[r²SCAN] Na₂Cu₂TeO₆ (C2/m): mass per unit volume = 4.88 g cm⁻³, decomposition energy (negative if stable) = -14 meV per atom, atomization energy per atom = 3.94 eV/atom
[r2SCAN+U+rVV10] RbCrCl₃ (C2/m): formation enthalpy = -1.8 eV/atom
[r2SCAN+D4] SbBO₃ (P2₁): net spin moment = 0.0 μ_B/atom
[r²SCAN] TiCo₅Si₂ (P4/mmm): formation enthalpy = -0.4 eV/atom